First-principles data

tantalum niobium boride (TaNbB4) [Cmmm]
functional: DFT (r2SCAN)
formation energy: -0.7 eV/atom

titanium selenide (TiSe5) [Cmcm], +2.4% (010) biaxial strain
functional: PBEsol+U
calculated band gap: 0.0 eV

BaHSeBr [P6_3mc]
functional: hybrid DFT (HSE06)
remark: doubtful
electron effective mass: 0.74 m_e

Au2AgIn2Sn intermetallic [R3m], -2.4% (0001) biaxial strain
functional: DFT (r2SCAN)
density of states within about 0.2 eV of the Fermi level: 0.318 states/eV per atom
mean in-plane stress, positive in tension: -1.977 GPa

MnIn2S2Se2 [C2], 120° spin spiral
functional: LDA+U
largest spin moment on one atom: 4.211 μB
energy relative to the parallel start: -4.096 meV per Mn atom

Ru2Ir9Co intermetallic [P4/mmm], at a pressure of 3 GPa
functional: DFT (r2SCAN)
change in volume: -0.842 %

Si4AsN3O2 [P1], ordered P1 structure with 54% unlike-atom pairs
functional: HSE12
calculated band gap: 4.8 eV

cesium cerium bromide (Cs2CeBr6) [P-3m1]
functional: DFT (r2SCAN)
bulk modulus: 13 GPa

Sn8GePb7 [P-4], at 1 GPa
functional: DFT (PBEsol)
volume: 36 Å³/atom

indium hafnium nitride (In5HfN6) [C2/m]
functional: PET-OMat-S (machine-learned potential)
bulk modulus: 150 GPa

calcium ruthenium bismuth oxide (Ca2RuBiO6) [C2/m]
functional: hybrid DFT (HSE06)
largest spin moment on one atom: 2.184 μB

SnH3Cl [Cmc2_1]
functional: DFT (LDA)
calculated band gap: 4.0 eV